{"compound": "hydrogen-decorated oxygen vacancy close to the a-Al2O3/bixbyite-In2O3(001) interface", "system": "0.0 Å into the bixbyite In2O3 from interface 1", "method": "DFT (r2SCAN)", "remark": "one site in one model; not checked against measurements", "binding energy (positive if bound) relative to interstitial H 7.3 Å into the bixbyite In2O3 (Fermi level at the CBM of bixbyite In2O3) [eV]": 0.46}